According to DFT (PBEsol), ScMoGa2 (Pmm2) (+2% equibiaxial strain in (001), other strain components zero) has a mean nearest-neighbour distance of 2.800 Å, a distance from gallium to the closest atom in its first coordination shell of 2.756 Å and a maximum first-shell bond length around gallium of 3.196 Å. At the DFT (PBEsol) level, Mo4GaSe8 (F-43m) (+1.6% equibiaxial strain in (001), other strain components zero) shows a mean nearest-neighbour distance of 2.454 Å, a distance from selenium to the closest atom in its first coordination shell of 2.446 Å and a maximum first-shell bond length around selenium of 2.743 Å. According to DFT (PBE), K4GeCS6 (Cm) (on the lattice of Ag4GeCS6) has a mean nearest-neighbour distance of 2.286 Å and a mean radius of the first coordination shell around the potassium site of 3.047 Å. According to DFT (PBE), a nanosheet of MoReS4 (strained -0.75% along both in-plane axes) has a mean nearest-neighbour distance of 2.396 Å, a thickness between the outermost atoms of 3.297 Å, a distance from rhenium to the closest atom in its first coordination shell of 2.381 Å and a maximum first-shell bond length around rhenium of 2.413 Å. According to DFT (PBEsol), a nanosheet of MoO3 (strained -0.75% along both in-plane axes) has a mean nearest-neighbour distance of 1.759 Å, a thickness between the outermost atoms of 6.330 Å and a distance from molybdenum to the closest atom in its first coordination shell of 1.672 Å. According to DFT (r2SCAN), CaTiO3 (Pnma) (on the lattice of CaMnO3) has a mean nearest-neighbour distance of 1.986 Å and an average distance from the Ti site to its 6 nearest neighbors of 1.916 Å. According to DFT (LDA), BaTiO3 (Pm-3m) (cell parameters taken from PbTiO3) has a mean nearest-neighbour distance of 2.102 Å and an average distance from the Ba site to its 12 nearest neighbors of 2.745 Å. At the DFT (PBEsol) level, CdZnSSe (P3m1) (-3% equibiaxial strain in (0001), other strain components zero) shows a mean nearest-neighbour distance of 2.411 Å, a distance from zinc to the closest atom in its first coordination shell of 2.295 Å and a maximum first-shell bond length around zinc of 2.397 Å. At the DFT (PBEsol) level, a nanosheet of WMoS4 shows a mean nearest-neighbour distance of 2.393 Å, a thickness between the outermost atoms of 3.124 Å, a unit-cell parameter a of 3.144 Å, a b of 5.446 Å and an average distance from the S site to its 3 nearest neighbors of 2.395 Å. At the DFT (PBE) level, Hf2SnSiO8 (Cmm2) (+1.5% equibiaxial strain in (010), other strain components zero) shows a mean nearest-neighbour distance of 1.947 Å, a distance from oxygen to the closest atom in its first coordination shell of 1.857 Å and a maximum first-shell bond length around oxygen of 2.126 Å. At the DFT (r2SCAN) level, PbSrNb2O6 (P4/mmm) (cell parameters taken from BaSrNb2O6) shows a mean nearest-neighbour distance of 2.195 Å and an average distance from the Pb site to its 12 nearest neighbors of 2.900 Å. According to DFT (PBEsol), ScInAl2N4 (Pm) (on the lattice of ScGaAl2N4) has a mean nearest-neighbour distance of 1.895 Å and an average distance from the In site to its 4 nearest neighbors of 2.054 Å.